| crystal | symmetry | case | method | remark | result |
|---|---|---|---|---|---|
| Si(100)-(2×1), with one H on each dimer atom | - | MoOCl4 adsorbed, 1.18 nm² cell | rev-vdW-DF2//r²SCAN+rVV10 | not checked against measurements; an electron probably moves on adsorption | non-dissociative adsorption energy (negative if bound) -0.74 eV |
| gas-phase reaction TeH(vinyl) → TeH + vinyl | - | - | a collision-limit estimate on ωB97M(2)//PBE0-D3(BJ) | not checked against measurements; spin-orbit coupling is treated only roughly | upper-limit estimate of log10(k∞ / s⁻¹) at T = 200 °C -11.5; upper-limit estimate of log10(k∞ / s⁻¹) at T = 300 °C -6.5; upper-limit estimate of log10(k∞ / s⁻¹) at T = 400 °C -3.0 |
| stack of orthorhombic Hf0.5Zr0.5O2 between W(001) electrodes with 6.0 more O per nm² | - | interface index 2 | r2SCAN | one small model of the interface; the same calculation in HSE06 failed its lab check on electron barriers | energy separation of the Fermi level above the oxide valence band maximum 2.76 eV |
| the reaction Ru(acac)3(g) + 2 AlH3(N(CH3)3)(g) → Ru(s) + 2 AlH2(acac)(g) + Hacac(g) + 2 N(CH3)3(g) + 1/2 H2(g) | - | Hacac: acetylacetone (enol), acac: acetylacetonate | ωB97M-V with measured sublimation enthalpies | this method missed its lab check | ΔH_rxn(298 K) -3.61 eV |
| gas-phase reaction OsO4 → OsO3 + O | - | - | a collision-limit estimate on r²SCAN-D4//PBE0-D3(BJ) | not checked against measurements | upper-limit estimate of log10(k∞ / s⁻¹) at T = 200 °C -35.8; upper-limit estimate of log10(k∞ / s⁻¹) at T = 300 °C -26.4; upper-limit estimate of log10(k∞ / s⁻¹) at T = 400 °C -19.8 |
| AsH3 adsorbed on the hydroxylated α-Al2O3 (0001) surface (15.3 bridging OH nm⁻²) | - | molecular adsorbate, areal density 0.73 nm⁻² | rev-vdW-DF2//r²SCAN+rVV10 | not checked against measurements | adsorption energy, negative when adsorption is favourable -0.28 eV |
| platinum monosilicide | Pnma | isolated 1.08 nm thick (010) slab, 6-atomic-layer film with current flowing along [100] at 300 K | RPBE on rescaled r²SCAN geometries | not checked against measurements | ballistic Landauer conductance per unit width at μ − EF = -0.2 eV 5.37 G₀/nm; ballistic Landauer conductance per unit width at μ − EF = -0.1 eV 5.27 G₀/nm; ballistic Landauer conductance per unit width at μ − EF = +0.1 eV 5.30 G₀/nm; ballistic Landauer conductance per unit width at μ − EF = +0.2 eV 4.77 G₀/nm |
| gas-phase dissociation TaCl5(NCMe) → TaCl5 + MeCN | - | NCMe: acetonitrile | r²SCAN-D4//ωB97X-D3(BJ) | not checked against measurements | bond dissociation energy (BDE) at 0 K 0.85 eV |